| Compound | System | Theory | Remark | Transition level above valence band of amorphous ZrO2 (+1/0) [eV] |
|---|---|---|---|---|
| missing O atom near the interface of amorphous ZrO<sub>2</sub> with amorphous Al<sub>2</sub>O<sub>3</sub> | 0.0 Å into the amorphous Al2O3 from interface 1, at a site bonded to 2 Al + 1 Zr | TASK | one site in one model; not converged with the cell's size; an unsure charge correction; the same calculation in HSE06 missed its lab check | 3.60 |